First-principles data

GaCo3Ge2 (P6/mmm), pair: Ga Ge by PET-OMATPES, in a cluster expansion on structures that the potential relaxed and DFT didn't (remark: or higher) -> onset temperature of the fully disordered phase (ML-potential cluster expansion) 4000 K